Calculated properties

vdW-DF predicts that a neutral Ba vacancy in tetragonal BaTiO3 in P4mm (30-atom cell, from the pure elements) (remark: doubtful: it includes the strain energy of another functional's geometry) has an E_form of 8.94 eV. r2SCAN meta-GGA gives a neutral oxygen vacancy defect (site 4 of 8) in ordered Mg₀.₂₅Zn₀.₇₅O in P3m1 (48-atom cell) a mean radial shift ⟨Δr⟩ of the defect's first neighbours (negative if inward) of -0.087 Å and a largest displacement magnitude among host-lattice atoms of 0.332 Å. PET-MAD-S 1.6 (machine-learned potential) gives Zn5CdSe3Te3 in P31m a V/N of 26.6 Å^3/atom. DFT (PBEsol) gives the (110) facet of ordered PbSe₀.₅S₀.₅ in P4/mmm (9.2 Å film) (remark: doubtful: it includes the strain energy of another functional's geometry) a γ_surf of 0.30 J/m2. DFT (PBEsol) gives SnZrHf₂O₈ in Immm a crystal density of 7.742 g/cm3, an average nearest-neighbor distance ⟨dNN⟩ of 2.074 Å, a cell parameter a of 6.430 Å, a cell parameter along the b axis of 6.793 Å, a length of lattice vector c of 6.824 Å and a mean Sn–neighbor distance (6 nearest neighbors) of 2.080 Å. DFT (PBEsol) gives an antimony substitutional on germanium (site 1 of 2) in ordered Si₀.₅Ge₀.₅ in P6₃mc (1 in 16) a substitution energy E_sub of 0.85 eV. DFT (PBEsol) gives a neutral oxygen vacancy defect in MnO in R3̄m (28-atom cell) a net magnetic moment of the simulation cell (spin only) of 0.000 Bohr magnetons and a highest spin magnetic moment among all atomic sites of 4.272 Bohr magnetons. DFT (PBE) gives the (001) surface of Ru in Fm-3m (15.1 Å film) (remark: doubtful: it includes the strain energy of another functional's geometry) a γ_surf of 3.04 J/m2. SevenNet-l3i5 (machine-learned potential) predicts that neutral gallium on the aluminum site (site 1 of 2) in Al₂GaScO₆ in R3 (40-atom cell, from the pure elements) has an E_form of 3.04 eV. r2SCAN meta-GGA gives a neutral magnesium vacancy defect (site 2 of 2) in ordered Mg₀.₆Zn₀.₄O in R3̄m (40-atom cell, from the pure elements) (remark: doubtful: it includes the strain energy of another functional's geometry) an E_form of 8.33 eV. SevenNet-0 (machine-learned potential) predicts that ordered Cd₀.₅Zn₀.₅O in P3m1 has a Voigt–Reuss–Hill shear modulus of 25.33 GPa, an E_VRH of 70.41 GPa, a C11 of 136.5 GPa, a C12 of 85.44 GPa, a C13 of 85.85 GPa and a C33 of 180.0 GPa. MACE-MPA-0 (machine-learned potential) gives the (010) surface of BaAl2Si2 in Pnma (8.5 Å film) a γ_surf of 0.77 J/m2. Experimentally, GeTe (R3m) has an optical gap of 0.8 eV (crystalline, approximate absorption edge, probably Burstein-shifted above the true gap). RPBE gives rhombohedral GeTe a computed band gap Eg of 0.37 eV. PET-OMAD-S (machine-learned potential) predicts that Rb₃BrI₂ in P4/mmm has a formation enthalpy of -1.65 eV/atom. DFT (PBEsol) gives a neutral germanium vacancy defect (next to 4 Hf, 2 Si and 2 Ti) in TiHfSi₃Ge in Cm (24-atom cell) an average DOS within approximately ±0.4 eV of the Fermi level of 0.313 states/eV per atom. MACE-MPA-0 (machine-learned potential) gives the (110) surface of YAl2N3 in Cmc21 (15.0 Å film) a γ_surf of 1.43 J/m2.